Calculated properties

LDA gives a Hf-for-Sc substitution in rocksalt ScN (Fm-3m, #225) (with 12.5% hafnium) an electronic density of states near the Fermi level (within about 0.4 eV) of 0.098 states/eV per atom. HSE06 gives Mg2SiGeP2As2 (C2) a hole effective mass mh* harmonically averaged over directions of 0.300 m_0 and a ΔH_mix relative to MgSiPAs (I212121) and MgGePAs (I212121) of -0.214 meV per atom. HSE06 predicts that SrLaCu2As2 (P-3m1, #164) (remark: doubtful: it includes the strain energy of another functional's geometry) has a formation energy from the elements of -1.02 eV atom⁻¹. SevenNet-l3i5 (machine-learned potential) gives an As-for-N substitution in Ti3ZnN (P6_3/mmc, #194) (site fraction 1/6) a substitutional energy of 2.66 eV. r2SCAN predicts that TiNb2Si6 (C222, #21) has a bulk modulus B0 of 173 GPa. PBEsol predicts that a (110) film of YScCu (about 12 Å thick (on the ordered crystal's own axes), with Pd for the outermost Cu) has an electronic density of states near the Fermi level (within about 0.2 eV) of 1.250 states/eV per atom, a degree of spin polarisation around EF of 5.15 % and a maximum site-projected spin moment of 0.096 Bohr magnetons. BEEF-vdW gives the (11-20) surface of Ti2Ir3Sn2 (R3m) (4.4 Å film) (remark: doubtful: it includes the strain energy of another functional's geometry) a specific surface energy of 1.35 J m⁻². PET-OMAD-S (machine-learned potential) gives neutral antisite Ir on the Zn sublattice in Ir2ZnGa (Fm-3m, #225) (relative to the pure elements, supercell of 32 atoms) a formation energy E_f of 1.62 eV. PBEsol gives Sn2SiSe3S (Cm) (remark: doubtful: the gap is so narrow that the bands may be inverted) an electron band mass of 0.43 m_0. HSE06 gives P substituting for N (next to 6 Hf) in Hf2Ti2VN5 (R-3m) (6.67% P) (remark: doubtful: the cells may be in different spin or electronic states, so their differences needn't come from the stated change) an electronic density of states near the Fermi level (within about 0.4 eV) of 0.275 states/eV per atom. PBEsol predicts that a K4BeP2(11-20) slab (R-3m, #166) (film 13.8 angstroms in thickness) has a VBM depth below vacuum of 2.74 eV. PBEsol+U predicts that MgZnTi2O6 (R3) has a ΔH_mix relative to ZnTiO3 (R-3) and MgTiO3 (R-3) of -1.599 meV per atom. r2SCAN gives a (10-10)-oriented slab of Y3RhGa3Sn2 (~12 Å thick, indexed on the ordered crystal's axes, outermost Sn replaced by Pb) a work function of 3.45 eV. PET-OMAD-S (machine-learned potential) predicts that La2Rh2Zn (C2/c) has a lowest q = 0 optical phonon frequency ν_opt (minus sign if imaginary) of 43.51 1/cm. LDA gives the (010) surface of HfTiNi2 (P21/m) (5.9 Å film) a work function of 4.26 eV. PBEsol predicts that a (110) film of CaMgAuIn (about 12 Å thick (on the ordered crystal's own axes)) has a work function of 3.89 eV. PET-OMAD-S (machine-learned potential) gives HfZrBiSb (P-3m1, #164) a lowest q = 0 optical phonon frequency ν_opt (minus sign if imaginary) of 67.00 1/cm. optB88-vdW predicts that Zr4IrPt7Ag4 (Immm) (middle pair) has an electronic density of states near the Fermi level (within about 0.4 eV) of 0.379 states/eV per atom. PBEsol+DMFT gives neutral antisite Fe on the Mn sublattice in MnFe3N4 (I-42m, #121) (periodic cell with 32 atoms) a maximum long-time d-shell magnetic moment in the paramagnetic phase of 1.046 Bohr magnetons and a maximum short-time (τ = 0) d-shell moment of 2.180 Bohr magnetons. LDA gives a Zr6MoAg(100) slab (C2/m, #12) (film 11.6 angstroms in thickness) a work function of 4.23 eV. PBEsol gives a neutral As vacancy in SrScAs (P4/nmm) (48-atom cell) an electronic density of states near the Fermi level (within about 0.4 eV) of 0.974 states/eV per atom. r2SCAN+rVV10+SOC gives Pt substituting for Pd in CaPdRuGe2 (I-4m2) (1 in 5) a substitutional energy of -0.29 eV. PBEsol predicts that PdAuSn (I4mm, #107) (remark: without LO-TO splitting) has a top zone-centre optical mode of 155 1/cm. BEEF-vdW predicts that a Pb-for-Sn substitution (next to 1 Ge and 3 Sn) in Sn5Ge2Si5 (Pm, #6) (site fraction 1/10) (remark: doubtful: it includes the strain energy of another functional's geometry) has a substitutional energy of 0.66 eV.